Computed values

CSi₂ (I4₁/amd), (110)-oriented surface, 5.7 Å thick film; HSE; electron work function 5.14 eV
PRhTa (Pnma), (001)-oriented surface, 7.1 Å thick film; vdW-DF2; DOS within ~0.2 eV of EF 0.808 states/eV per atom
ordered CuSi₀.₅Ge₀.₅O₃ (Pmm2); HSE06+D3(BJ); theoretical band gap 0.00 eV
GeTe₂ (I-42d), (110)-oriented surface, 10.3 Å thick film; SCAN; ionization potential (IP) 5.23 eV
TiTa2NbC4 (I-4m2), (100) surface, 4.4 Å film; r2SCAN+SOC; electron work function 3.28 eV
ordered Mg₀.₅Cd₀.₂₅Zn₀.₂₅O (Cm), neutral Cd_Zn, 32-atom supercell, elemental reference states; DFT-LDA (remark: doubtful: it includes the strain energy of another functional's geometry); E_f 1.16 eV
CaCuRuSi₂ (I-4m2), (100)-oriented surface, 6.0 Å thick film; r²SCAN; DOS within ~0.2 eV of EF 0.468 states/eV per atom
MgAuZn2 (I-4m2), (100) surface, 12.2 Å film; TM; electron work function 4.18 eV
Mg₂PtSiSr (I4mm), (100)-oriented surface, 6.6 Å thick film; r²SCAN; surface formation energy 1.11 J/m2
HfNZr₃ (Pm-3m), neutral V_Hf, 40 atoms per supercell; HSE; DOS within ~0.4 eV of EF 0.636 states/eV per atom
Mo3S5Te, sheet; DFT-LDA (remark: doubtful); ionization potential (IP) 5.37 eV
PtSSe (R-3m), 2D form, 4-layer slab; HSE06+D3; EA 4.96 eV
As₂Sc₃Se (Immm), (100)-oriented surface, 7.6 Å thick film; GGA-PBEsol; DOS within ~0.2 eV of EF 0.459 states/eV per atom
MoO₆TaV (P-42₁m), (100)-oriented surface, 4.8 Å thick film; r²SCAN; EA 4.72 eV
Ca₂O₇Sb₂ (Fd-3m), neutral V_O (next to 4 Ca), 44 atoms per supercell; r²SCAN; mean radial displacement of the defect's first coordination shell (positive outward) 0.175 Å; maximum host-atom displacement 0.180 Å
AsCaPSrZn (Cmc2₁), Cd_Zn, 1/6 substitution; r²SCAN; theoretical maximum gap around the Fermi energy 1.155 eV; theoretical electronic gap between occupied and empty levels 1.155 eV
Cl₂Co₂O₄Sr₃ (I4/mmm), (101)-oriented surface, 3.8 Å thick film; r2SCAN+rVV10; electron work function 4.40 eV
Yb9Si13Ge2 (P1), close pair; HSEsol (remark: doubtful: it includes the strain energy of another functional's geometry); E(pair) − E(isolated defects) -0.310 eV
Au₂CaS₄Si (I222); GGA-PBEsol; absorption edge at α = 10 μm⁻¹ 2.563 eV; reflectance (589 nm) 27.49 %; refractive index at 589 nm 3.199; extinction coefficient k at 589 nm 0.128; refractive index at 193 nm 2.156; extinction coefficient k at 193 nm 1.812
As₃La₄Se (P2/c), neutral As_Se, 32 atoms per supercell; HSE; DOS within ~0.4 eV of EF 0.209 states/eV per atom
AlB2-type B₂Y, Ta_Y, 1/8 substitution; MACE-MPA-0 (machine-learned potential); substitution energy -0.40 eV
Ga₄InN₆Y (Cm), C_N (site 3 of 4), 16.7% C-doped; GGA-PBEsol (remark: doubtful); M_tot per cell 0.401 Bohr magnetons; largest local spin magnetic moment μ_spin 0.124 Bohr magnetons
Pt3Ag2, (0001) film, about 12 Å thick, with Ru for the outermost Pt; HSE12s (remark: doubtful); electron work function 4.55 eV
HgTe₃Zn₂ (Imm2); vdW-DF3-opt2; volume per atom 30.8 Å3/atom
As₈AuPt₃ (R-3); SCAN; DOS within ~0.4 eV of EF 0.290 states/eV per atom
Ga₂InPSb₂ (Cm); PET-OMAD-S (machine-learned potential) (remark: without LO-TO splitting); top zone-centre optical mode 332 cm⁻¹
PdTa₄V (Amm2); DFT-LDA; theoretical band gap 0.00 eV
ordered Ga₀.₂₅Al₀.₇₅Sb (Cc), Zn_Al (site 1 of 3), 1/12 substitution; r²SCAN; unit cell dimension a 8.709 Å; unit-cell parameter b 17.45 Å; cell length c 7.530 Å; average distance from the impurity site to the 4 nearest atoms 2.630 Å; volumetric strain based on volume per atom -0.396 %
ordered Mg₀.₅Zn₀.₅Se (Pmn2₁), (100)-oriented surface, 4.1 Å thick film; GGA-PBEsol; EA 3.35 eV
Cu₅Pt₇ (C2/m), (010)-oriented surface, 8.1 Å thick film; r²SCAN; surface formation energy 2.12 J/m2
Sc5PSe4 (I4/m), (100) surface, 12.8 Å film; GGA-PBEsol; DOS within ~0.2 eV of EF 0.569 states/eV per atom
Mo₃S₇SeTa (P3m1); GFN1-xTB (tight binding); DOS within ~0.4 eV of EF 0.206 states/eV per atom